Simulation summary

compound; case; method; remark; result
h-boron nitride; C–B defect pair (CN–BN), at the measured lattice, charge 0, spin 1/2, about C1 symmetry, nucleus: B with 2 N at 1.44 to 1.48 Å and 1 B at 1.76 Å, 1.76 Å from the atom with the most spin; DFT-HSE06; -; "nuclear quadrupole coupling constant of ¹¹B 3.34 MHz; η_EFG 0.30; net unpaired spin inside the atomic Voronoi polyhedron 0.115 electrons; l = 0 projected spin population in the atom's PAW sphere 0.009 electrons; integrated p spin density inside the atomic PAW sphere 0.043 electrons"
gallium mononitride; Be–B defect pair (Be(i)–B(Ga)), charge +1, spin 1/2, about Cs symmetry, nucleus: B with 3 N at 1.51 to 1.65 Å and 1 Be at 1.89 Å, part of the defect and with the most spin; r2SCAN on HSE06 geometries; this charge is never the stable one; "nuclear quadrupole coupling constant of ¹¹B 1.12 MHz; net unpaired spin inside the atomic Voronoi polyhedron 0.498 electrons"